Simulation summary

wurtzite ZnO (space group P63mc), N_{O}–Al_{Zn} center, charge 0, Cs symmetry, local vibrational mode: the highest of 9, shared by the defect's Al and N
functional: RPBE at r2SCAN's lattice
remark: its lab check passed, but had no case like this
harmonic frequency: 806 cm-1

α-cristobalite SiO2(101) surface with 4.9 single silanol groups per nm², band of the twist of NH2 bonded to Hf and N (mixed with the rock of NH2 bonded to Hf and N; bend of NH bonded to Hf and N; one mode per cell) at the reacting site after the step O-HfCl3* + N2H4 → O-HfCl2(NHNH2)* + HCl (earlier: HfCl4 binds at O-H and loses Cl as HCl), cell covering 1.6 square nanometres
functional: rev-vdW-DF2
remark: such values missed their lab check in r2SCAN+rVV10; the product may have lower forms
harmonic vibrational frequency: 1166 cm-1

Mo(110), with half a layer of O in threefold hollows (2×1), band of the symmetric Mo-O stretch of O bonded to three Mo (mixed with the motion of the slab's own bonds; 8 modes per cell), cell covering 1.1 square nanometres
functional: DFT (PBEsol)
remark: such values missed their lab check in r2SCAN+rVV10
intensity-weighted ⟨ν̃_harm⟩: 594 cm-1

Ge(100)-(2×1), with one H on each dimer atom, band of the Ge-H stretch of GeH bonded to three Ge (3 modes per cell) at the reacting site after the step Ge-H* + Hf(NMe2)4 → Ge-Hf(NMe2)3* + HNMe2, 1.3 nm² cell
functional: r2SCAN+rVV10
remark: the product may have lower forms
intensity-weighted ⟨ν̃_harm⟩: 2027 cm-1
anharmonic frequency (Morse estimate): 1944 cm-1
harmonic band position after H → D exchange: 1443 cm-1

bixbyite In2O3 (space group Ia-3), interstitial N, charge +1, C1 symmetry, local vibrational mode: the only one, mainly a stretch of O-N
functional: r2SCAN meta-GGA
remark: its lab check passed, but had no case like this
harmonic frequency: 1458 cm-1
harmonic LVM frequency (defect nitrogen as ¹⁵N instead of ¹⁴N): 1432 cm-1
ω_harm (¹⁶O→¹⁸O, one O at 1.25 Å from defect N): 1420 cm-1

hydroxylated α-Al2O3(0001) surface with 15.3 bridging OH groups per nm², band of the antisymmetric C-H stretch of CH3 bonded to Si (6 modes per cell) at the reacting site after the step O-H* + SiMe3Cl → O-SiMe3* + HCl, cell covering 1.4 square nanometres
functional: DFT (PBEsol)
remark: such values missed their lab check in r2SCAN+rVV10; the product may have lower forms
intensity-weighted ⟨ν̃_harm⟩: 3026 cm-1

wurtzite GaN (space group P63mc), P on Ga's site, charge +2, C3v symmetry, local vibrational mode: the 2nd highest of 5, mainly a stretch of N-P, degenerate
functional: r2SCAN meta-GGA
harmonic frequency: 794 cm-1
harmonic frequency ω with nitrogen-15 substituted for one nitrogen-14 atom at a distance of 1.70 Å from the defect's phosphorus: 779 cm-1

bare p(2x2) Si(100) slab with buckled Si–Si dimers, band of the rock of CH3 bonded to C (mixed with the C-C stretch of CH3 bonded to C; rock of CH3 bonded to N; the 2nd highest in wavenumber of 4 such; 5 modes per cell) at the reacting site after the step Hf(NEtMe)4 → Hf(NEtMe)3* + NEtMe*, cell covering 1.2 square nanometres
functional: rev-vdW-DF2
remark: the product may have lower forms
intensity-weighted ⟨ν̃_harm⟩: 1060 cm-1

monoclinic HfO2 (space group P21/c), interstitial N next to interstitial N, charge +4, Ci symmetry, local vibrational mode: the highest of 5, shared by the defect's N and N
functional: HSE06 at r2SCAN's lattice
remark: its lab check passed, but had no case like this
harmonic frequency: 1082 cm-1

AlN(10-10), with one NH2 on each top Al and one H on each top N, band of the scissor of NH2 bonded to Al (one mode per cell) at the reacting site after the step N-H* + Hf(NEtMe)4 → N-Hf(NEtMe)3* + HNEtMe, 0.9 nm² cell
functional: r2SCAN+rVV10
remark: noisy force constants; the product may have lower forms
harmonic vibrational frequency: 1559 cm-1
harmonic band position after H → D exchange: 1155 cm-1

β-Si3N4, P_{Si}–C_{Si} center, charge 0, C1 symmetry, local vibrational mode: the highest of 4, mainly a stretch of N-P
functional: HSE06 at r2SCAN's lattice
harmonic frequency: 1309 cm-1

gaseous CBr2⁺, doublet, cation of: dibromomethylene
functional: ωB97X-D3(BJ)
mode 1 harmonic frequency (3 modes sorted low to high): 217 cm-1
mode 2 harmonic frequency (3 modes sorted low to high): 577 cm-1
mode 3 harmonic frequency (3 modes sorted low to high): 1098 cm-1

Si0.5Ge0.5(100)-(2×1), with one H on each dimer atom, band of the Ge-H stretch of GeH bonded to two Ge and Si (one mode per cell), 1.2 nm² cell
functional: rev-vdW-DF2
remark: one random arrangement of the alloy
harmonic vibrational frequency: 1969 cm-1

zinc-blende GaP (space group F-43m), interstitial H, charge -1, C3v symmetry, local vibrational mode: the 2nd highest of 2, a bend or wag of H across its bond to Ga, 2-fold degenerate
functional: r2SCAN meta-GGA
harmonic frequency: 818 cm-1
harmonic frequency calculated in the 64-atom host supercell with one k-point: 848 cm-1
ω_harm (defect H → D): 589 cm-1

beta-Ga2O3 (space group C2/m), C on O's site next to Ca on Ga's site, charge 0, at a 6-fold site of Ga and a 3-fold site of O, C1 symmetry, local vibrational mode: the only one, mainly a stretch of O-C
functional: RPBE at r2SCAN's lattice
remark: its lab check passed, but had no case like this
harmonic frequency: 993 cm-1

4H-SiC, N_{i}–C_{i} center, 4H polytype, charge -1, C1 symmetry, local vibrational mode: the 2nd highest of 7, shared by the defect's N and C
functional: RPBE at r2SCAN's lattice
harmonic frequency: 1232 cm-1

gaseous MoS2⁺, doublet, cation of: molybdenum disulfide
functional: ωB97X-D3(BJ)
mode 1 harmonic frequency (3 modes sorted low to high): 226 cm-1
mode 2 harmonic frequency (3 modes sorted low to high): 610 cm-1
mode 3 harmonic frequency (3 modes sorted low to high): 625 cm-1

gaseous SiFI⁻, doublet, anion of: fluoroiodosilylene
functional: ωB97X-D3(BJ)
mode 1 harmonic frequency (3 modes sorted low to high): 156 cm-1
mode 2 harmonic frequency (3 modes sorted low to high): 282 cm-1
mode 3 harmonic frequency (3 modes sorted low to high): 714 cm-1

clean Ru(0001), band of the Ru-N stretch of NH2 bonded to N and Ru (mixed with the skeletal bend at NH bonded to N and two Ru; one mode per cell) at the reacting site after the step N2H4 → NHNH2* + H* (N2H4 dissociates at a bond to H), cell covering 1.0 square nanometres
functional: r2SCAN+rVV10
remark: such values missed their lab check in r2SCAN+rVV10; the product may have lower forms
harmonic vibrational frequency: 412 cm-1
harmonic band position after H → D exchange: 383 cm-1